formula & symmetry & system & method & electron-phonon coupling constant λ & electrons' mean free path at 300 K [nm] \\
\hline
monoclinic Ru-Cu-Al compound RuCuAl2 & Cm & at the lattice parameters of NiCuAl2 & DFT-PBEsol & 0.271 & 9.977 \\
CaAgCu4 & F-43m & - & DFT (r2SCAN) & 0.271 & 13.15 \\
NbMoRuPt & Pmmm & - & DFT (r2SCAN) & 0.571 & 6.699 \\
orthorhombic TiTa2Ge2Si4 & C222 & - & DFT (r2SCAN) & 0.251 & 16.14 \\